Calculated properties

r²SCAN-D4//ωB97X-D3(BJ) gives the gas-phase dissociative electron attachment e⁻ + BCl3(thf) → BCl2(thf) + Cl⁻ (thf: tetrahydrofuran) (remark: not checked against measurements) an Eth (thermochemical, 0 K) of 1.24 eV.
LAK on r²SCAN geometries gives ZnO (P63mc) with In on 2.08% of the Zn sites (8.8×10²⁰ cm⁻³) (periodic array of neutral dopants, at the undoped r2SCAN lattice, no spin-orbit coupling) (remark: not checked against measurements) an electron Fermi energy referenced to the conduction band edge of 1.001 eV.
a collision-limit estimate on ωB97M-V//PBE0-D3(BJ) gives the gas-phase reaction [In(OH)3]2 → 2 In(OH)3 (remark: not checked against measurements) a log₁₀ of the upper-bound high-pressure-limit rate coefficient in s⁻¹ at 200 °C of -4.9, a log₁₀ of the upper-bound high-pressure-limit rate coefficient in s⁻¹ at 300 °C of -0.9 and a log₁₀ of the upper-bound high-pressure-limit rate coefficient in s⁻¹ at 400 °C of 1.9.
HSE06 on r²SCAN geometries gives a Ga atom (neighbours O at 1.83, 1.83, 1.88 and 1.89 Å; nearest metal Zn at 2.79 Å; 4.19 Å from the defect) at an O vacancy (charge +1; the missing O was bonded to 2 In and 1 Ga; nearest metals Ga at 1.6 Å, In at 2.5 Å, In at 2.6 Å, Zn at 2.9 Å and Ga at 2.9 Å) in a-InGaZnO (In:Ga:Zn = 2:3:1) (remark: a learned potential made the glass; this form is never the stable one in HSE06) a l = 0 component of the spin population in the atom's PAW augmentation sphere of 0.006 electrons, a l = 1 projected spin population in the atom's PAW augmentation sphere of 0.006 electrons and a spin-up minus spin-down d occupation in the atom's PAW sphere of 0.001 electrons.
r²SCAN with half a core hole gives an O atom (neighbours Zn at 2.01 Å (which has 4 O), Zn at 2.03 Å (4 O), In at 2.14 Å (5 O), In at 2.22 Å (5 O)) in a-InGaZnO (In:Ga:Zn = 1:1:4) (pristine, quenched model 1, 1 eV broadening, energies calibrated against the measured ZnO peak) (remark: such values missed their lab check; a learned potential made the glass) an O K-edge absorption onset at a cross section of 0.25 Mb of 531.69 eV, an O K-edge XAS intensity-weighted average energy (IWAE, 528–548 eV) of 538.23 eV and an O K-edge XAS peak position (only peak) of 535.8 eV.
CCSD(T)//ωB97X-D3(BJ) predicts that the gas-phase dissociative ionization e⁻ + AlH3(OMe2) → AlH2(OMe2) + H⁺ + 2 e⁻ (remark: not checked against measurements) has an Eth (thermochemical, 0 K) of 17.35 eV.
r²SCAN+rVV10 gives the reaction [C5H14NSi]* + SiH(NMe2)3 → NMe2* + [C5H14NSi]SiH(NMe2)2* (SiH(NMe2)3 = tris(dimethylamino)silane) at a full inhibitor layer of (dimethylamino)trimethylsilane (bound by SiMe3(NMe2) → SiC5H14N* + ½ H2; 2.0 per nm²) on bare (110) face of tungsten (in-plane cell area 1.48 nm²) (remark: not checked against measurements; from a constrained structure, not a true saddle) a transition-state energy referenced to the reactants at infinite separation of 3.50 eV and a transition-state energy relative to the adsorbed state of 4.12 eV.
HSE06 gives a boron interstitial in ScAl7N8 in No. 8 (ordered phase of the alloy) (remark: a lower state may be missing; the host's gap may be too narrow; this method missed its lab check) a transition level ε(2−/−) measured from the VBM of 4.51 eV, a transition level ε(2−/−) measured down from the CBM of 0.86 eV, a transition level ε(3−/2−) measured from the VBM of 4.99 eV and a transition level ε(3−/2−) measured down from the CBM of 0.39 eV.
r²SCAN+rVV10 predicts that the reaction Al-O + HBr → Al-Br + H-O of one molecule with one Al-O bond in amorphous phase of Al2O3 (reactant complex, one representative bond of original length 1.74 Å between the attacked Al (bound to 4 O) and the leaving O (bound to 3 Al, at 114° and 116° to the bond)) (remark: a learned potential made the glass; other bonds change too) has a distance between the attacked Al and the leaving O of 1.74 Å, an internuclear distance r between the attacked aluminum and the bromine of the attacking molecule of 3.27 Å, a Br(molecule)–H(transferred) distance of 1.44 Å and a d(O_leaving–H_transferred) of 3.89 Å.
RPBE predicts that S replacing Si at the (101) twin boundary in NiSi with the MnP structure (1 solute atom per 1.01 nm²) (remark: not checked against measurements; the fracture surfaces are metastable) has a ΔW_sep per solute atom (Rice-Wang), as-cleaved solute site, negative for embrittlement of -1.55 eV.
PBEsol ΔSCF on r²SCAN+rVV10 geometries gives a C atom (bonded to 3 H and N; one of 8 alike) of intact adsorbed Hf(NMe2)4 on am-HfO2 with a surface OH concentration of 6.7 per nm² (adsorption density 0.84 nm⁻²) (remark: its lab check passed, but had no case like this; one small patch, and a learned potential made the glass; at best metastable, as a reacted form is lower; a bond of the surface opens) a C 1s core-electron binding energy (CEBE) from the adsorbate-free substrate's vacuum level on a scale anchored to one measured line of 290.25 eV.
r²SCAN+rVV10 on rescaled rev-vdW-DF2 geometries predicts that a single S-for-Ti substitution 1.3 Å under the terminating Al plane of Al3Ti(110) (S does not stay on-site when relaxed) (remark: the same calculation in rev-vdW-DF2 missed its lab check on pure metals; metastable, as the impurity lies lower away from the site) has a reaction energy for substituting S for Ti, consuming H2S(g) and releasing H2(g) and Ti(s) of 1.37 eV and a solute segregation energy (zero at the corresponding site 4.0 Å deep, negative where this site is more stable) of -0.47 eV.
detailed balance with unit sticking on rev-vdW-DF2 gives SiH3N(CH3)2* on the Si-terminated RhSi(011) surface (MnP structure type, axes b < a < c) (remark: this method missed its lab check on binding energies; some starts fell apart, so it may be short-lived) a common logarithm of the desorption rate coefficient k_des in s⁻¹ at 200 °C of 0.5, a common logarithm of the desorption rate coefficient k_des in s⁻¹ at 300 °C of 3.6 and a common logarithm of the desorption rate coefficient k_des in s⁻¹ at 400 °C of 5.8.
r²SCAN+rVV10//rev-vdW-DF2 gives the elementary step Ru(CH2CHCHCH2)* + O* → Ru(CH2CHCCH2)* + OH* on Ru(10-15) (remark: this method puts whole depositions too far uphill) a reaction energy with each species adsorbed separately of 0.52 eV.
r²SCAN+rVV10 predicts that polar orthorhombic (Pca21) Hf0.5Zr0.5O2 with Y on 6.25% of the cation sites and compensating vacancies on 1.56% of the O sites ((111) film at +1% biaxial strain, one quasi-random Hf15Zr15Y2O63 cell, uniform polarization reversal with oxygen crossing the cation planes, through Pbcm) has a transition-state volume per cation of 33.71 Å^3 and a calculated band gap Eg (at the transition state) of 3.9 eV.
harmonic transition-state theory on r²SCAN+rVV10//rev-vdW-DF2 gives Al(C2H5)Br2* → AlBr2* + C2H5* on Al/Sc-terminated Al3Sc(111) (remark: the same calculation in rev-vdW-DF2 missed its lab check on barriers) a log10(k1/s⁻¹), forward step, T = 200 °C of 2.0, a log10(k1/s⁻¹), forward step, T = 300 °C of 3.7, a log10(k1/s⁻¹), forward step, T = 400 °C of 4.9, a log10 kb (s⁻¹ per site, unit coverages) at 300 °C of 6.7 and a log10 of the reactive sticking probability at 300 °C of 0.0.
TASK on r²SCAN geometries gives In-substituted 4H-SiC (P63mc, 2.08% of C atoms replaced, dopant density 1.0×10²¹ cm⁻³) (neutral dopants periodically arranged on hexagonal sites (4 Si neighbors, symmetry 3m), undoped lattice constants from r2SCAN, SOC omitted) (remark: not checked against measurements; another form is close in energy, and other methods may prefer it) a net magnetic moment per dopant of 1 μB, a magnetic moment of the indium atom of 0.27 μB and a magnetization on the sites adjacent to In of 0.19 μB.
transition-state theory on HSE06-D3(BJ)//r²SCAN+rVV10 with a CCSD(T) cluster correction gives the reaction GeH4(g) → GeH3* + H* (dissociative adsorption; GeH3 goes to the Si atom and H to the Ge atom) at two bonded surface atoms (bare Si and bare Ge) on otherwise H-covered Si(110) (1.25 nm² cell) (remark: r2SCAN+rVV10 missed its lab check on barriers; a lower path may exist; one fragment hasn't reached its own site) a log10 of the surface reaction rate constant in s⁻¹, starting from the adsorbed state, at 800 °C of 9.5.
r²SCAN+rVV10 gives the reaction SiMe3(NMe2) → C5H14NSi* + H* (by C-H scission, with the H going to the surface's Cl; SiMe3(NMe2) = (dimethylamino)trimethylsilane) on Cu(100), with half a layer of Cl in fourfold hollows (c(2×2)) (in-plane cell area 1.01 nm²) a Bader charge of the reacting Cu atom at the transition state of 0.16 e, a Bader charge of the reacting Cl atom at the transition state of -0.39 e, a Bader charge of the reacting C atom at the transition state of 0.44 e and a Bader charge of the reacting H atom at the transition state of 0.31 e.
HSE06 predicts that F on O's site next to a vacancy of O in HfSiO4 in I41/amd (in its lowest form at each charge) (remark: not checked against measurements) has a ΔE_form at ε_vol = -1.5% (hydrostatic), q = -1, EF at VBM of -12 meV, a ΔE_form at ε_vol = +1.5% (hydrostatic), q = -1, EF at VBM of -15 meV, a change in defect formation energy at -2% biaxial strain in the (001) plane for charge state -1, with the Fermi level at the VBM of 17 meV, a change in defect formation energy at +2% biaxial strain in the (001) plane for charge state -1, with the Fermi level at the VBM of -159 meV, an E_form(ε = -1%) − E_form(ε = 0), uniaxial σ ∥ [100], q = -1, EF = EV, lowest-energy orientation of -7 meV and an E_form(ε = +1%) − E_form(ε = 0), uniaxial σ ∥ [100], q = -1, EF = EV, lowest-energy orientation of -53 meV.
ωB97M-V//ωB97X-D3(BJ) predicts that the gas-phase dissociation pyrazole⁺ → C3H3N2 (SMILES C1=C[N]N=C1) + H⁺ (remark: not checked against measurements) has an E_diss at 0 K of 8.94 eV.
r²SCAN gives an O vacancy with added H and F near the interface of amorphous Al2O3 on amorphous InGaZnO4 (0.6 Å into the amorphous Al2O3 from interface 1) (remark: one site in one model; a lower structure may be missing; not checked against measurements) a binding energy (positive if bound) relative to a free H atom and a free F atom (charge +2 before and after) of 8.21 eV, a binding energy (positive if bound) relative to a free H atom and a free F atom (Fermi level at the VBM of amorphous InGaZnO4) of 8.21 eV, a binding energy (positive if bound) relative to a free H atom and a free F atom (Fermi level at mid-gap of amorphous InGaZnO4) of 8.21 eV and a binding energy (positive if bound) relative to a free H atom and a free F atom (Fermi level at the CBM of amorphous InGaZnO4) of 8.21 eV.
HSE06 on r²SCAN geometries gives an O atom (bonded to 4 In; 3.25 Å from the defect) at an O vacancy holding one H (charge +1; as H on metal; the missing O was bonded to 3 In; nearest metals In at 2.3 Å, In at 2.7 Å, In at 2.8 Å, In at 2.8 Å and In at 3.6 Å) in In2O3 (amorphous) (remark: such values missed their lab check; a learned potential made the glass) a ¹⁷O quadrupole coupling constant (C_Q) of 4.54 MHz.
B2GP-PLYP-D3(BJ)//ωB97X-D3(BJ) gives electron-attachment-induced dissociation of gaseous OH into H⁻ and a neutral oxygen atom (remark: not checked against measurements) an Eth (thermochemical, 0 K) of 3.76 eV.
PBE0-D3(BJ)//ωB97X-D3(BJ) gives gaseous PS⁻ (triplet, anion of: phosphorus monosulfide) (remark: the singlet is spin-contaminated, so the true gap is probably about twice this) a triplet-to-singlet electronic energy change of 0.21 eV.
PBEsol gives orthorhombic Pt3Si (relaxed using the r2SCAN functional, c the shortest axis and b the longest) a specific Sharvin conductance, (111) plane of 0.253 ×10¹⁵ S/m².
rev-vdW-DF2//r²SCAN+rVV10 predicts that RuCp2 adsorbed on hydroxylated β-Ga2O3(010), with 5.8 terminal OH and 5.8 bridging OH per nm² (adsorbed as the whole molecule, 0.73 per square nanometre) (remark: not checked against measurements) has an adsorption energy (negative if bound) of -0.71 eV.
r²SCAN predicts that an O atom (bonded to 1 Ga and 2 Zn at 1.85 to 2.01 Å) in a-InGaZnO4 at a low density of 4.75 g/cm³ (pristine structure from quench run 8) (remark: such values missed their lab check; a learned potential made the glass) has a ¹⁷O quadrupole coupling constant (C_Q) of 5.06 MHz and an electric field gradient asymmetry parameter of 0.11.
PBEsol (partly with r²SCAN force constants) + T-matrix and Boltzmann transport gives cobalt replacing boron in c-BP (q = +1, 1 unpaired spin, defect density 1e20 cm⁻³, without phonon-carrier scattering) (remark: the same calculation in r2SCAN missed its lab check on dopants that give free carriers; leaves out scattering by the defect's spin or reorientation; rough, as its spin state depends on the k-points) a lattice thermal conductivity at 300 K with a boundary scattering length of 20 nm of 24.0 W/m-K, a lattice thermal conductivity at 300 K with a boundary scattering length of 100 nm of 47.2 W/m-K and a lattice thermal conductivity at 300 K with a boundary scattering length of 1000 nm of 66.6 W/m-K.
HSE06 on r²SCAN+rVV10 geometries gives a free-standing (100) film of 6 cation layers cut from antipolar orthorhombic (Pbca) ZrO2 (indexed on a 10.1 × 5.3 × 5.1 Å cell, with 1 HF taken up on each face per 27 Å² cell) (remark: not checked against measurements; sensitive to the arrangement of H) a size of the vacuum-level shift from one face to the other of 0.02 eV and a shift in bulk-based ionization potential from the bare-slab value (averaged over both surfaces) of 0.61 eV.
r²SCAN predicts that oxygen vacancy (V_O) in amorphous indium zinc oxide with In:Zn = 2:1 (mean of O bonded to 3 In and 1 Zn) (remark: a learned potential made the glass; not checked against measurements) has an energy relative to the mean O site, charge state +2 of 0.02 eV.
r²SCAN+rVV10 gives single Mn atom on freestanding pristine monolayer 1T-HfSe2 (at the saddle point for penetration through the sheet) an E_def(sheet) of 2.71 eV.